Ir (#225), freestanding 1.78 nm thick membrane with (111) surface orientation, made, 8 atomic layers, with 7.8 F atoms/nm² adsorbed in an ordered layer on the top face / RPBE on rescaled r²SCAN geometries (remark: not checked against measurements) / fluorine adsorption energy ΔE_ads per adatom (referenced to ½ F₂, negative if favorable, without zero-point correction) -2.13 eV
MoP (#187), freestanding 1.75 nm thick membrane with (0001) surface orientation, made, 11 atomic layers, both faces Mo-terminated, with 5.5 F atoms/nm² adsorbed in an ordered layer on the top face / r2SCAN meta-GGA (remark: not checked against measurements) / fluorine adsorption energy ΔE_ads per adatom (referenced to ½ F₂, negative if favorable, without zero-point correction) -4.24 eV
Rh (#225), freestanding 0.66 nm thick membrane with (111) surface orientation, made, 3 atomic layers, with 8 F atoms/nm² adsorbed in an ordered layer on the top face / PBEsol on rescaled r²SCAN geometries (remark: not checked against measurements) / fluorine adsorption energy ΔE_ads per adatom (referenced to ½ F₂, negative if favorable, without zero-point correction) -2.51 eV
CoSi₂ (#225), freestanding 0.61 nm thick membrane with (111) surface orientation, made, 6 atomic layers, both faces Si-terminated and cut 0.77 Å above the next Co layer, with 8.2 F atoms/nm² adsorbed in an ordered layer on the top face / RPBE on rescaled r²SCAN geometries (remark: not checked against measurements) / fluorine adsorption energy ΔE_ads per adatom (referenced to ½ F₂, negative if favorable, without zero-point correction) -3.49 eV